Calculated properties

Fe5 Ge2 Si1 (Fmmm); DFT (r2SCAN) (remark: not the ground state); density of states within about 0.4 eV of the Fermi level: 0.499 states/eV per atom; largest spin moment on one atom: 3.069 μB
VMnFeMg (P42/mmc); r2SCAN+rVV10 (remark: doubtful); density of states within about 0.4 eV of the Fermi level: 0.468 states/eV per atom; spin polarisation near the Fermi level: 13.61 %; largest spin moment on one atom: 3.606 μB; energy relative to the F-43m order: 9.078 meV/atom
C1 Nb1 Zr1 (P3̄m1), at 5 GPa; DFT-PBEsol; density of states within about 0.4 eV of the Fermi level: 0.721 states/eV per atom
Ni1 Ru7 Si6 V2 (Fmm2), -2.25% biaxial strain in the (001) plane; DFT-PBEsol; density of states within about 0.4 eV of the Fermi level: 0.576 states/eV per atom; energy relative to the unstrained cell: 18.28 meV/atom; mean in-plane stress, positive in tension: -10.02 GPa
TaWO5 (C2/c); vdW-DF-cx; density of states within about 0.4 eV of the Fermi level: 0.333 states/eV per atom
Ni3 Pb4 Pd1 Pt4 (I4mm), -3% biaxial strain in the (100) plane; DFT-PBEsol; density of states within about 0.4 eV of the Fermi level: 0.699 states/eV per atom; energy relative to the unstrained cell: 12.46 meV/atom; mean in-plane stress, positive in tension: -4.385 GPa
NaCa3Ta2O9 (P-3m1); hybrid DFT (HSE06); density of states within about 0.4 eV of the Fermi level: 0.392 states/eV per atom
B1 Fe3 (Pnma), +1.5% uniaxial strain along [001]; DFT (r2SCAN); density of states within about 0.4 eV of the Fermi level: 0.573 states/eV per atom; spin polarisation near the Fermi level: -46.77 %; largest spin moment on one atom: 2.574 μB
Hf1 Nb2 S8 Ta1 (C2/m), +3% biaxial strain in the (100) plane, other dimensions held; r2SCAN+D3(BJ); density of states within about 0.4 eV of the Fermi level: 0.418 states/eV per atom; energy relative to the unstrained cell: 21.62 meV/atom; mean in-plane stress, positive in tension: 5.296 GPa
Ta2TiNb12 (I4/m), -2.25% uniaxial strain along [001]; r2SCAN+D3(BJ); density of states within about 0.4 eV of the Fermi level: 1.377 states/eV per atom
S4 Se4 Ti1 W3 (P3m1); rVV10; density of states within about 0.4 eV of the Fermi level: 0.160 states/eV per atom
Mo2 Ta3 W6 (C2/m); DFT (LDA); density of states within about 0.4 eV of the Fermi level: 0.446 states/eV per atom